Computed values

[HSE06] FrLaS2 (R-3m, no. 166): theoretical band gap = 3.3 eV
[r²SCAN] MgZnGa (C2/m, no. 12): width of hyperbolic range = 0.00 eV, mean interband ε2 from 800 to 2500 nm = 37